crystal  space group  case  functional  result  experimental value
Al24 Ca16 Cr3 O64 W1  No. 82  -  r2SCAN meta-GGA  E_f -3.1 eV atom⁻¹  -
Mg15 Sn1  No. 187  -  r2SCAN meta-GGA  elongation of the equilibrium morphology 1; Wulff shape flatness 1.14; Wulff-averaged surface energy 0.63 J/m2; energy of formation of a 5 nm nanocrystal 0.096 eV atom⁻¹; Wulff crystal sphericity 0.93; contribution of {0001} to the surface area of the equilibrium crystal shape (ECS) 24.5 %  -
Sc2MgCu3  P4/mmm  -  r2SCAN meta-GGA  magnetic moment per atom 0.0 μ_B/atom  -
cubic TiS2  Fd-3m  -  r2SCAN meta-GGA  density 3.15 g/cc; formation energy with respect to competing phases 17 meV per atom; energy of cohesion 5.01 eV atom⁻¹  TiS2 (C6, P-3m1): density = 3.27 g/cm³; TiS2 (P-3m1): cohesive energy = 4.94 eV per atom (heats of formation)
F56 I7 Nb1 Xe8  No. 79  -  r2SCAN+rVV10  E_f -1.6 eV atom⁻¹  -
B6 Mo5  No. 65  -  r2SCAN meta-GGA  theoretical energy gap 0.0 eV  -
Cd1 Hg2 Se3  No. 9  point defect Li_i  r2SCAN+rVV10  Li binding energy (one added atom) 1.21 eV; single-Li insertion potential 1.21 V; ΔV on adding one Li atom 15.7 Å³; net spin moment change of the simulation cell after inserting one lithium atom 0.00 Bohr magnetons  -
Co1 Cu2 Sc8  No. 12  -  r2SCAN meta-GGA  modulus of elasticity in shear 37 GPa; Young's modulus E 95 GPa  -